{"compound": "V_Ge near the GeO2/Ge(001) interface", "system": "2.1 Å from interface 1 into the Ge, bonded to 4 Ge atoms", "method": "DFT (r2SCAN)", "remark": "one site in one model; the defect moves or rebonds away from this site; includes a wider rearrangement of the stack; not converged with the cell's size; the same calculation in HSE06 missed its lab check", "thermodynamic transition level ε(0/-1) relative to the Ge valence band maximum [eV]": 0.01, "thermodynamic transition level ε(-1/-2) relative to the Ge valence band maximum [eV]": 0.21}